Calculated properties

Calculations on Mo on Hf's site in monoclinic HfO2 (P21/c) (net spin 2 μB at charge -2 and 1 μB at charge -3) with HISS (remark: one charge is never the lowest (negative U); one charge would lose its carrier to a band; the host also self-traps holes; such values missed their lab check) yield an emission linewidth at 0 K for hole capture by the -3 charge state of 0.48 eV.
With DFT-HSE06, we obtain for the N interstitial (Nᵢ) in low quartz (silicon(IV) oxide) (spin-polarized, total moment 1 μB at charge state 0 and 0 μB at charge state -1) (remark: such values missed their lab check) a PL FWHM (0 K, electron capture, initial charge 0) of 0.56 eV and an emission linewidth at 0 K for hole capture by the -1 charge state of 0.62 eV.
Calculations on W replacing Zr (W_Zr) in baddeleyite (zirconium(IV) oxide) (spin-polarized, total moment 2 μB at charge state 0 and 3 μB at charge state -1) with DFT-HSE06 (remark: the host also self-traps holes; such values missed their lab check) yield an emission linewidth at 0 K for hole capture by the -1 charge state of 0.49 eV.
Calculations on a Be–vacancy defect pair (Be_Al–V_Al) in aluminium nitride (AlN) (spin-polarized, total moment 0 μB at charge state 0 and 1 μB at charge state -1) with DFT-HSE06 (remark: the spin is unsure; may be a broken-symmetry spin state; such values missed their lab check) yield a PL FWHM (0 K, electron capture, initial charge 0) of 0.42 eV and an emission linewidth at 0 K for hole capture by the -1 charge state of 0.53 eV.
With DFT-r2SCAN, we obtain for Cl on C's site in 4H-SiC (P63mc) (on the hexagonal site of C, net spin 1 μB at charge +2 and 0 μB at charge +1) (remark: the spin is unsure; such values missed their lab check) a PL FWHM (0 K, electron capture, initial charge +2) of 0.30 eV and an emission linewidth at 0 K for hole capture by the +1 charge state of 0.43 eV.
With DFT-r2SCAN, we obtain for Cu replacing Hf (Cu_Hf) in hafnium zirconate (HfZrO₄) (Pc) (spin-polarized, total moment 2 μB at charge state -1 and 1 μB at charge state -2) (remark: such values missed their lab check) a PL FWHM (0 K, electron capture, initial charge -1) of 0.51 eV.
Calculations on Ta replacing Si (Ta_Si) in beta-trisilicon tetranitride (spin-polarized, total moment 0 μB at charge state +1 and 1 μB at charge state 0) with DFT-HSE06 (remark: such values missed their lab check) yield a PL FWHM (0 K, electron capture, initial charge +1) of 0.49 eV and an emission linewidth at 0 K for hole capture by the 0 charge state of 0.51 eV.
Calculations on Li on Zn's site next to a vacancy of In in InGaZnO4 (P2/m) (with its cations ordered, on the In site with 6 O neighbours at a mean 2.19 Å, net spin 2 μB at charge -2 and 1 μB at charge -3) with HISS (remark: one charge is never the lowest (negative U); the pair isn't bound at some charges; such values missed their lab check) yield an emission linewidth at 0 K for hole capture by the -3 charge state of 0.50 eV.
Calculations on a vacancy–H defect pair (V_N–Hᵢ) in gallium mononitride (GaN) (spin-polarized, total moment 1 μB at charge state +1 and 0 μB at charge state 0) with DFT-HSE06 (remark: one charge is never the lowest (negative U); such values missed their lab check) yield an emission linewidth at 0 K for hole capture by the 0 charge state of 0.44 eV.
With DD-r2SCAN, we obtain for Cr on Al's site in alpha-Al2O3 (R-3c) (net spin 3 μB at charge 0 and 4 μB at charge -1) (remark: such values missed their lab check) a PL FWHM (0 K, electron capture, initial charge 0) of 0.85 eV and an emission linewidth at 0 K for hole capture by the -1 charge state of 0.81 eV.
With HISS, we obtain for Zn replacing Si (Zn_Si) in disilicon dinitride oxide (Si₂N₂O) (Cmc2₁) (μ_tot(q = 0) = 2 μB, μ_tot(q = -1) = 1 μB, q = -1 in a metastable atomic configuration) (remark: such values missed their lab check) a PL FWHM (0 K, electron capture, initial charge 0) of 0.67 eV.
With DFT-HSE06, we obtain for an O vacancy (V_O) in A-lanthanum sesquioxide (on O bonded to 6 La at 2.73 Å on average, magnetization 0 μB per cell at charge +2 and 1 μB per cell at charge +1, not the lowest-energy form at charge +2) (remark: the host also self-traps holes; such values missed their lab check) an emission linewidth at 0 K for hole capture by the +1 charge state of 0.39 eV.
Calculations on a substitutional Y atom (Y_Ge) in germanium (Ge) (spin-polarized, total moment 0 μB at charge state +1 and 1 μB at charge state 0) with DD-r2SCAN (remark: it has rearranged away from the named sites; one charge is never the lowest (negative U); such values missed their lab check) yield a PL FWHM (0 K, electron capture, initial charge +1) of 0.05 eV.
With DD-r2SCAN, we obtain for N replacing O (N_O) in zinc monoxide (ZnO) (spin-polarized, total moment 1 μB at charge state 0 and 0 μB at charge state -1) (remark: this level is far from its measurements; such values missed their lab check) an emission linewidth at 0 K for hole capture by the -1 charge state of 0.39 eV.
With HISS, we obtain for a C–Zn defect pair (C_Si–Zn_Si) in elemental silicon (Si) (spin-polarized, total moment 1 μB at charge state -1 and 0 μB at charge state -2) (remark: such values missed their lab check) a PL FWHM (0 K, electron capture, initial charge -1) of 0.19 eV and an emission linewidth at 0 K for hole capture by the -2 charge state of 0.16 eV.
Calculations on interstitial C in beta-Ga2O3 (C2/m) (net spin 0 μB at charge 0 and 1 μB at charge -1, in a metastable form at charge 0) with HISS (remark: a lower electronic state was found; one vibration describes it poorly; the host also self-traps holes; such values missed their lab check) yield an emission linewidth at 0 K for hole capture by the -1 charge state of 0.55 eV.
Calculations on a substitutional As atom (As_C) in diamond (carbon) (spin-polarized, total moment 0 μB at charge state +1 and 1 μB at charge state 0) with DD-r2SCAN (remark: such values missed their lab check) yield a PL FWHM (0 K, electron capture, initial charge +1) of 0.12 eV and an emission linewidth at 0 K for hole capture by the 0 charge state of 0.27 eV.
Calculations on Ga replacing P (Ga_P) in indium monophosphide (InP) (spin-polarized, total moment 1 μB at charge state -1 and 0 μB at charge state -2) with HISS (remark: such values missed their lab check) yield an emission linewidth at 0 K for hole capture by the -2 charge state of 0.16 eV.
Calculations on a vacancy of O next to interstitial H in bixbyite In2O3 (Ia-3) (net spin 1 μB at charge +2 and 0 μB at charge +1, in a metastable form at charge +1) with DFT-r2SCAN (remark: one charge is never the lowest (negative U); the pair isn't bound at some charges; the host also self-traps holes; such values missed their lab check) yield an emission linewidth at 0 K for hole capture by the +1 charge state of 0.34 eV.